DFT results

Q: What does rev-vdW-DF2 give for the reaction Ti(CH3CH(CH3)O)3(CH3C(CH3)O)* → Ti(CH3CH(CH3)O)3* + CH3C(CH3)O* on Si/Ti-terminated C54-TiSi2(131) (axes a < b < c)?
A: The breaking Ti-O bond distance at the TS is 3.04 Å, the modulus of the imaginary harmonic frequency of the transition structure on a rigid slab is 53 cm⁻¹, the q_ads(TS), net Bader charge is -1.54 e and the ZPE correction to Ea,fwd is -0.02 eV.